First-principles data

| formula | symmetry | case | method | remark | DOS within ~0.2 eV of EF [states/eV per atom] |
|---|---|---|---|---|---|
| FeC₂N₂S₂ | #12 | ε_[100] = -1.5%, uniaxial | r²SCAN+rVV10+SOC | not the ground state; doubtful | 0.377 |